[DD-r2SCANH with spin-orbit coupling] Sr3(BO3)2 in R-3c, no. 167: lowest direct band-to-band transition energy minus band gap in DD-r2SCANH = 0.03 eV
[r2SCAN meta-GGA] Ca4LaO(BO3)3 in Cm, no. 8: formation energy = -3.21 eV atom⁻¹
[r2SCAN meta-GGA] ScPd15Cu4 in P4/mmm, no. 123, O interstitial defect: binding energy of an extra oxygen atom to the host lattice = 0.98 eV, volume change on inserting one O atom = 9.9 Å³, change in total magnetization of the cell upon insertion of one O atom = 0.00 μ_B
[r2SCAN meta-GGA] FeAlSi2 in Cmcm: magnetic moment = 0.00 μ_B/atom
[r2SCAN meta-GGA] Ca3Ag3Ga8 in Immm, no. 71: K_0 = 69 GPa
[r2SCAN+rVV10] PbHfS3 in Pnma, no. 62: formation energy = -1.38 eV atom⁻¹
[r2SCAN meta-GGA] Ta2N in P4/nmm: shear modulus = 120 GPa, Young's modulus = 317 GPa [measured: Ta2N (P63/mmc): Young's modulus = 400 GPa (film, vacuum annealed at 600 C, on sapphire, nanoindentation)]
[derived from HSE06, and from the study of doping limits (r2SCAN, against HSE06's band edges)] Mg2HgSe3 in Cmc2_1, no. 36: energy difference between the n-type and p-type doping limits = 2.01 eV
[HSE06 hybrid DFT] AlSb3O6 in Cmc2_1, no. 36: computed bandgap = 4.24 eV
[r2SCAN meta-GGA] Sr3Fe2O5 in Immm, no. 71: magnetic moment = 0.00 μ_B/atom
[r2SCAN meta-GGA] ScB3O6 in C2, no. 5, (111) face: specific surface energy = 0.58 J/m^2
[r2SCAN+rVV10] Ba3Sr4O7 in R-3m, no. 166, (01-114) face, atoms: as cut: ionization energy (IE) calculated with a semilocal XC functional = 4.21 eV, electron affinity E_ea calculated with a semilocal XC functional = 1.20 eV